Calculated properties

gaseous GaMe3(CO), name: carbonyltrimethylgallium; binary-encounter-Bethe (BEB) theory on G0W0 levels//ωB97X-D3(BJ) (remark: not checked against measurements); electron-impact ionization rate constant (Maxwellian EEDF, Te = 2 eV): 3.8e-16 m³/s; electron-impact ionization rate constant (Maxwellian EEDF, Te = 3 eV): 3.1e-15 m³/s; electron-impact ionization rate constant (Maxwellian EEDF, Te = 5 eV): 2e-14 m³/s; electron-impact ionization rate constant (Maxwellian EEDF, Te = 10 eV): 1.1e-13 m³/s
fluorinated bixbyite Y2O3(111), with 3.1 F per nm², reaction YH2* + F* → Y vacancy + YH2F(g) at a top Y atom (originally bonded to 3 O and 3 F), 1.94 nm² cell; rev-vdW-DF2//r2SCAN+rVV10 (remark: not checked against measurements); desorption energy of the etching product: 7.94 eV
SiBrN(CH3)2* dissociation to SiN(CH3)2* and Br* on Mo/Si-terminated t-MoSi2(110); harmonic transition-state theory on r2SCAN+rVV10//rev-vdW-DF2 (remark: the same calculation in rev-vdW-DF2 missed its lab check on barriers; the saddle has no imaginary mode on a rigid slab); log10 k_fwd (s⁻¹) at 200 °C: 8.0; log10 k_fwd (s⁻¹) at 300 °C: 9.1; log10 k_fwd (s⁻¹) at 400 °C: 9.8; common logarithm of the rate constant of the back reaction in s⁻¹ per site, at 300 °C and unit coverages: 8.4
hafnium in P6_3/mmc, #194, scandium diffusion by exchange with a vacancy, substituting for Hf, as a complex with a vacant Hf site; PBEsol on r2SCAN geometries (remark: not checked against measurements); 3D migration barrier: 0.95 eV; E_saddle,max (solute hops) − E_min (solute–vacancy pair): 0.76 eV; vacancy–solute binding energy, positive for attraction: 0.00 eV